Calculated properties

isolated Rh atom dissolved in compacted a-SiO2, mean over the most stable site of each cell; HSE06 on r²SCAN geometries (remark: not checked against measurements; the glass is a bond-switching model); double donor level (2+/1+) above E_v 1.88 eV; donor level (1+/0) above E_v 4.53 eV; acceptor level (0/1-) above E_v 5.55 eV
4H-silicon carbide, hydrogen in an interstitial position neighboring a carbon monovacancy, C(k) site, total magnetization 0 μ_B (q = +1) and 1 μ_B (q = 0); HSE06; donor level (1+/0) above E_v 1.97 eV; donor level (1+/0) below E_c 1.18 eV